crystal; symmetry; case; method; lattice constant a [Å]; c-axis length [Å]; mean distance between the dopant and its 6 nearest neighbours [Å]; relative change in volume per atom [%]
PtGeSb₂Te₅; P3m1, trigonal; Ge-site Ga, 1 in 4; rev-vdW-DF2; 4.165; 16.91; 3.007; 0.190